DFT results

formula	space group	case	method	result
chalcopyrite CdGeP2	I-42d, no. 122	vanadium incorporated on the germanium sublattice, 1 in every 8 substituted	hybrid DFT (HSE06)	energy of substitution -0.21 eV
PdIn intermetallic	P6/mmm, no. 191	-	DFT (PBEsol)	density of electronic states g(E) within roughly 0.4 eV on either side of the Fermi level 0.390 states/eV per atom